Computed values

When gaseous tfac⁻ (singlet, anion of: the neutral radical of the trifluoroacetylacetonato ligand) is calculated with ωB97X-D3(BJ), the zero-point vibrational energy is 2.381 eV.